Computed values

With r2SCAN shifted to the HSE06 gap, we obtain for orthorhombic Ta2Ca4O9 (Pbcn) a RI at 589 nm (along a) of 1.94, a refractive index n along [010] at λ = 589 nm of 1.94 and a c-axis refractive index at 589 nm of 1.87. With r2SCAN shifted to the HSE06 gap, we obtain for Li2Nb2SeS3 (P3m1) a refractive index at 589 nm (E ⊥ c) of 4.99 and a c-axis refractive index at 589 nm of 3.25.